First-principles data

When a (010)-oriented slab of MgIn3Sn2 (roughly 14 angstroms thick, using the ordered phase's crystallographic axes, outermost tin atoms replaced by gallium) is calculated with PBEsol, the workfunction is 4.1 eV.